Computed values

Ge(100)-(2×1), with one Cl on each dimer atom, recoil ejection of GeCl from the surface, kick along the outward normal to the group GeCl as a whole, which has 3 Ge-Ge bonds to the surface and whose Ge lies 2.03 Å below the highest atom, 1.28 nm² cell at 0 K, one trajectory after a recoil of 6.496 eV | r2SCAN molecular dynamics | restoring force on GeCl at 168.67 fs 0.71 eV/Å | restoring force on GeCl at 213.33 fs 0.32 eV/Å
Si₀.₅Ge₀.₅(100)-2×1 passivated with one chlorine atom per dimer atom, recoil ejection of GeCl from the surface, kick along the outward normal to the group GeCl as a whole, which has 1 Ge-Ge and 2 Ge-Si bonds to the surface and whose Ge lies 2.07 Å below the highest atom, 1.22 nm² cell at 0 K, one trajectory after a recoil of 7.664 eV | r2SCAN molecular dynamics | restoring force on GeCl at 156.27 fs 0.64 eV/Å | restoring force on GeCl at 192.04 fs 0.38 eV/Å